First-principles data

According to LDA, VP4 (space group C2/c) (remark: doubtful: it includes the strain energy of another functional's geometry) has a ΔEf of -0.44 eV per atom.
At the HSE06 level, Ba2SrIn2 (space group P-3m1) shows a ΔEf of -0.37 eV per atom.
According to HSE06, Ba3InO (space group No. 221) has a ΔEf of -1.26 eV per atom.
At the PET-MAD-S 1.6 (machine-learned potential) level, Ti2GaP (space group No. 166) shows a ΔEf of -0.81 eV per atom.